Q: What does r2SCAN give for the (133) surface plane of ThRu2Ga2 in Fddd?
A: The surface formation energy is 1.47 J m-2.

Q: What does r2SCAN+rVV10 give for the (021) surface plane of SrPdSn2O6 in Cmmm?
A: The surface formation energy is 0.99 J m-2.

Q: What does r2SCAN+rVV10 give for the (02-21) surface plane of BiSe2 in P-3m1?
A: The surface formation energy is 0.22 J m-2.

Q: What does r2SCAN give for the (116) surface plane of YNiP2 in I-4m2 (no spin)?
A: The surface formation energy is 1.40 J m-2.

Q: What does r2SCAN give for the (100) surface plane of ZrGe7O16 in I-4?
A: The surface formation energy is 1.13 J m-2.

Q: What does PBEsol give for the (401) surface plane of Ti3Al7 in C2/m?
A: The surface formation energy is 1.46 J m-2.

Q: What does r2SCAN+rVV10 give for the (01-11) surface plane of B14As3P11 in P3m1 (remark: may be polar)?
A: The surface formation energy is 1.85 J m-2.

Task: estimate the r2SCAN result for the (0001) surface of TiV2C2 in R-3m.
Answer: surface formation energy 2.70 J m-2

Q: What does r2SCAN+rVV10 give for the (0001) surface plane of La4Ir9B2 in P-3m1?
A: The surface formation energy is 2.07 J m-2.

Q: What does r2SCAN give for the (111) surface plane of Zr16AsO31 in P1?
A: The surface formation energy is 1.02 J m-2.

Q: What does r2SCAN give for the (114) surface plane of Fe2Co4PdPt8Al in P4/mmm?
A: The surface formation energy is 1.79 J m-2.

Q: What does r2SCAN give for the (001) surface plane of TlCaN in P4/nmm?
A: The surface formation energy is 0.52 J m-2.

Q: What does r2SCAN give for the (110) surface plane of B2 VRu in Pm-3m?
A: The surface formation energy is 2.61 J m-2.

Task: estimate the r2SCAN result for the (10-1) surface of SrLaZnTaO6 in P21.
Answer: surface formation energy 1.20 J m-2

Q: What does r2SCAN+rVV10 give for the (110) surface plane of anti-Ruddlesden-Popper Sr4P2O in I4/mmm?
A: The surface formation energy is 0.75 J m-2.

Q: What does r2SCAN give for the (10-11) surface plane of Mn2Co8Pt10B in R-3m?
A: The surface formation energy is 1.68 J m-2.

Q: What does r2SCAN give for the (102) surface of Ga2SiSe in I-42d?
A: The surface formation energy is 0.78 J m-2.

Task: estimate the r2SCAN result for the (10-11) surface plane of Ru8B3 in P63/mmc.
Answer: surface formation energy 3.08 J m-2

Q: What does r2SCAN+rVV10 give for the (031) surface plane of Cd4ZnBe3S8 in Pc?
A: The surface formation energy is 0.61 J m-2.

Task: estimate the r2SCAN result for the (105) surface plane of CaNb2Ir2 in I4/mmm.
Answer: surface formation energy 1.79 J m-2

Q: What does r2SCAN give for the (201) surface plane of Ti2CoNiSb2 in P-4m2 (no spin)?
A: The surface formation energy is 1.50 J m-2.

Q: What does r2SCAN+rVV10 give for the (100) surface plane of Cs2Sr3Ti4O11(OH)2 in Fmm2?
A: The surface formation energy is 0.15 J m-2.

Task: estimate the r2SCAN result for the (011) surface plane of Ba2ZnS3 in Pnma.
Answer: surface formation energy 0.54 J m-2

Q: What does r2SCAN give for the (20-21) surface of LaPd5 in P6/mmm?
A: The surface formation energy is 1.43 J m-2.